First-principles data

| Compound | Space group | Case | Functional | Average distance d_avg from Nb to the 6 nearest atoms [Å] |
|---|---|---|---|---|
| ordered Ta0.5Nb0.5O2F | Pmma | m/n superlattice, m = 2, n = 2 | PBEsol | 1.961 |